Calculated properties

CdMg3TeSSe2 [Amm2]
functional: SevenNet-0 (machine-learned potential)
B_0: 42 GPa

Tl3GaO4Cl4 [Fmm2]
functional: rVV10
B_0: 32 GPa

intermetallic Ag8Al [I4/mmm]
functional: GGA-PBEsol
B_0: 120 GPa

titanium telluride (Ti3Te2) [I4/mmm]
functional: rVV10
B_0: 50 GPa

intermetallic TaNb2V2 [Cm]
functional: PET-MAD-S 1.6 (machine-learned potential)
B_0: 143 GPa

ordered Mg0.2Hg0.8Se [I-4m2]
functional: GGA-PBEsol
B_0: 50 GPa

RbAgH2Cl4 [I222]
functional: GGA-PBEsol
B_0: 13 GPa

intermetallic WNi2Ag [P4/mmm]
functional: MACE-MPA-0 (machine-learned potential)
B_0: 155 GPa

intermetallic WIr2Rh [Cmcm]
functional: GGA-PBEsol
B_0: 365 GPa

intermetallic Zr3In [Pm-3n]
functional: PET-OMAD-S (machine-learned potential)
B_0: 94 GPa

vanadium rhodium silicide (V6RhSi) [Pm-3]
functional: HISS
B_0: 243 GPa

ordered CdS0.2Se0.8 [I-4]
functional: PET-OMAD-S (machine-learned potential)
B_0: 53 GPa